| Crystal | Symmetry | System | Theory | Remark | Result |
|---|---|---|---|---|---|
| PbSiCSn | Pmm2 | sheet, 3 layers | vdW-DF-cx | doubtful | workfunction 4.29 eV |
| tetragonal Co2CeSi2 | I4/mmm, no. 139 | La substitutional on Ce, 1-in-5 replacement | DFT-PBEsol | - | substitutional energy 0.21 eV |
| rhombohedral ZrMnO3 | R-3, no. 148 | - | optB86b-vdW | - | maximum atom-resolved spin moment 4.380 Bohr magnetons |
| rhombohedral MgGeN2 | R3m, no. 160 | - | PET-OMat-S (machine-learned potential) | - | G_Hill 69.96 GPa; isotropic Young's modulus in the Voigt–Reuss–Hill (VRH) scheme 176.9 GPa; elastic tensor component C11 239.1 GPa; elastic tensor component C12 84.03 GPa; elastic tensor component C13 49.20 GPa; elastic tensor component C33 283.9 GPa |
| (1 0 0)-oriented tetragonal Ir3V surface | I4/mmm, no. 139 | 7.6 Å thick film | PET-MAD-S 1.6 (machine-learned potential) | - | γ_surf 3.27 J/m2 |
| BaSiGe | I41md | - | PET-MAD-S 1.6 (machine-learned potential) | - | volume per atom 26.9 Å3/atom |
| (0 0 1)-oriented B1 ThSb surface | - | 9.4 Å thick film | MACE-MPA-0 (machine-learned potential) | - | γ_surf 0.68 J/m2 |
| Sr4Al3GaGe4 | P-6m2 | - | DFT (r2SCAN) | doubtful: the k-mesh, or the interpolation on it, may be too coarse | cell length a 8.584 angstrom; c 4.762 angstrom; average distance between Al and its 3 nearest neighbours 2.477 angstrom; average distance between Ga and its 3 nearest neighbours 2.480 angstrom |